Calculated properties

formula, symmetry, system, theory, remark, result
amorphous In-Ga-Zn oxide (In:Ga:Zn = 5:1:6), -, "O atom (bonded to 1 In and 3 Zn; 3.18 Å from the defect) at an O vacancy with one H 2.5 Å away (charge -1; as H on metal; the missing O was bonded to 3 In; the metals nearest to the vacant site are In at 1.9 Å, In at 2.2 Å, In at 2.4 Å, In at 2.5 Å and Ga at 3.6 Å)", DFT (r2SCAN), "such values missed their lab check; a learned potential made the glass; it may ionize in a larger cell; metals trap two of the electrons, and in HSE06 such forms are almost never as stable as charge +1; includes a lasting rearrangement of the glass", nuclear quadrupole coupling constant C_Q of ¹⁷O -1.17 MHz; asymmetry η_Q of the quadrupole coupling tensor 0.87
(01-12) surface of InF3, -, "reaction In* + 3 F* + 3 Htfac(g) → In vacancy + In(tfac)3(g) + 3 HF(g) (tfac = trifluoroacetylacetonate) at a top In atom (originally bonded to 6 F), surface area of 1.17 nm² per cell", r2SCAN+rVV10, this method missed its lab check on which materials etch, overall reaction energy per removed atom 3.24 eV
In2O3 (Ia-3) with Ta on 1.56% of the In sites (4.8×10²⁰ cm⁻³), -, "periodic array of neutral dopants, site beside 6 O, at the undoped r2SCAN lattice, site symmetry 2, no spin-orbit coupling", LAK on r2SCAN geometries, "not checked against measurements; another form is close in energy, and other methods may prefer it", "rms electron–impurity matrix element times supercell volume at momentum transfer 0.54 Å⁻¹, 0.99 eV from the band edge 41 eV Å³"
gas-phase dissociative ionization e⁻ + AsMe2(OSiMe3) → AsMe(OSiMe3) + CH3⁺ + 2 e⁻, -, -, PBE0-D3(BJ)//ωB97X-D3(BJ), not checked against measurements, thermochemical threshold E_th(0 K) 12.66 eV
polar orthorhombic HfO2 (space group 29) with a cation-site Sn fraction of 6.25%, -, "+2% biaxially strained (111) film, disorder represented by a single Hf30Sn2O64 SQS, concerted polarization flip, polar and spacer layers exchanging roles", HSE06 on r2SCAN+rVV10 geometries, -, calculated electronic band gap (at the transition state) 6.15 eV
"bare CoSi2(111), ending in a Si-Co-Si trilayer", -, "ordered monolayer of the carboxylic acid C5H10O2 (R-COOH → RCOO* + ½ H2, R = butyl), 4.1 molecules per nm², 2 per cell", rev-vdW-DF2, not checked against measurements, "ΔE_rxn per molecule (vs uncoated surface + gas, negative if favourable) -1.53 eV; areal reaction energy ΔE/A (uncoated surface and gas as reference, ΔE < 0 favorable) -6.3 eV/nm²; substrate workfunction (WF) before SAM deposition 5.30 eV"
ordered Mg0.5Zn0.5Se, "P-4m2, no. 115", "strontium substituting for magnesium, ordered compound, μ_i set to the pure elements", r2SCAN+rVV10 with HSE06 band edges, not converged with the cell's size; not checked against measurements, formation energy with the Fermi level at midgap -0.29 eV; ground-state defect charge for E_F − E_V = E_g/2 0.00 e
alpha-aluminum(III) oxide, "R-3c, no. 167", "pair made of magnesium substituting for aluminum and calcium substituting for aluminum, charge -1, spin 1/2, about C1 symmetry, nucleus: Al with 6 O at 1.82 to 1.98 Å, 1.92 Å from the atom with the most spin", hybrid DFT (HSE06), -, quadrupole coupling constant C_Q(²⁷Al) 3.84 MHz; asymmetry of the EFG tensor 0.23; local spin population from Voronoi analysis -0.008 electrons; integrated s spin density inside the atomic PAW sphere -0.002 electrons; p-projected spin magnetization within the atom's PAW sphere -0.004 electrons; d contribution to the site's PAW-sphere spin magnetisation -0.002 electrons
wurtzite aluminium nitride, "P6_3mc, no. 186", "mercury substituting for aluminum, charge +1, spin 1, about Cs symmetry, nucleus: N with 3 Al at 1.85 to 1.90 Å and 1 Hg at 2.11 Å, 3.52 Å from the atom with the most spin, mean of 2 alike", hybrid DFT (HSE06), -, a_iso(¹⁴N) 1.26 MHz; ¹⁴N anisotropic hyperfine constant b (A∥ = a + 2b) 3.94 MHz; quadrupolar coupling constant C_Q for nitrogen-14 3.03 MHz; asymmetry of the EFG tensor 0.08; local spin population from Voronoi analysis 0.175 electrons; integrated s spin density inside the atomic PAW sphere 0.003 electrons
m-zirconium(IV) oxide, -, "pair made of silicon substituting for zirconium and gallium substituting for zirconium, charge 0, spin 1/2, about C1 symmetry, nucleus: Zr with 7 O at 2.04 to 2.36 Å, 2.16 Å from the atom with the most spin", PBEsol on HSE06 geometries, "a lower, rearranged state exists; the isotropic part lacks core polarization", ⁹¹Zr dipolar hyperfine term T (A∥ = a_iso + 2T) -0.40 MHz
Ru1 Ti1, "Pm-3m, no. 221", carbon interstitial migration, r2SCAN + harmonic transition-state theory, not checked against measurements, base-10 logarithm of the diffusivity D (m²/s) at 100 °C -30.8; base-10 logarithm of the diffusivity D (m²/s) at 400 °C -19.9; base-10 logarithm of the diffusivity D (m²/s) at 800 °C -14.9; apparent activation energy of the diffusion coefficient at 400 °C 1.81 eV; log₁₀ of the diffusivity prefactor in m²/s at 400 °C -6.4
amorphous In-Ga oxide (In:Ga = 1:1), -, "Ga atom (bonded to 4 O at 1.80 to 1.87 Å), defect-free, quenched sample 7", HSE06 on r2SCAN geometries, such values missed their lab check; a learned potential made the glass, NQCC C_Q for Ga-71 -20.0 MHz